DFT results

| formula | symmetry | system | functional | remark | net spin moment of the cell [μB] | largest spin moment on one atom [μB] | largest orbital moment on one atom, in size [μB] |
|---|---|---|---|---|---|---|---|
| Mg₂Cd₅S₅Se₂ | Cm | neutral vacancy on the Mg sublattice (next to 3 S and 1 Se), periodic cell with 28 atoms | PBEsol+SOC | doubtful: the moment doesn't fit the electron count, so bands are partly filled on this k-mesh | 1.014 | 0.270 | 0.002 |